DFT results

compound, symmetry, method, result
Pd6In2H (palladium indium hydride), Fm-3m, r2SCAN, Pd 4d orbital occupancy per atom 9.4; barycentre of the filled part of the Pd 4d band referenced to the Fermi energy -2.47 eV; In 5s orbital occupancy per atom 1.1; barycentre of the filled part of the In 5s band referenced to the Fermi energy -5.72 eV; In 5p orbital occupancy per atom 1.8; barycentre of the filled part of the In 5p band referenced to the Fermi energy -3.57 eV
intermetallic Ca4CoSn8, Pmm2, r2SCAN, Co 3d orbital occupancy per atom 8.1; barycentre of the filled part of the Co 3d band referenced to the Fermi energy -1.63 eV; Sn 5s orbital occupancy per atom 1.6; barycentre of the filled part of the Sn 5s band referenced to the Fermi energy -7.10 eV; Sn 5p orbital occupancy per atom 3.0; barycentre of the filled part of the Sn 5p band referenced to the Fermi energy -2.42 eV
intermetallic Sc4Pd15Sn, P4/mmm, r2SCAN, Sc 3d orbital occupancy per atom 1.7; barycentre of the filled part of the Sc 3d band referenced to the Fermi energy -2.56 eV; Pd 4d orbital occupancy per atom 9.3; barycentre of the filled part of the Pd 4d band referenced to the Fermi energy -2.72 eV; Sn 5s orbital occupancy per atom 1.4; barycentre of the filled part of the Sn 5s band referenced to the Fermi energy -7.50 eV
K3Sr2NpO6 (potassium strontium neptunium oxide), C2/m, r²SCAN+U, K 3p orbital occupancy per atom 6.0; VBM-referenced center of mass of the occupied K 3p partial DOS -13.83 eV; Np 6d orbital occupancy per atom 1.6; VBM-referenced center of mass of the occupied Np 6d partial DOS -3.50 eV; Np 5f orbital occupancy per atom 3.6; VBM-referenced center of mass of the occupied Np 5f partial DOS -1.61 eV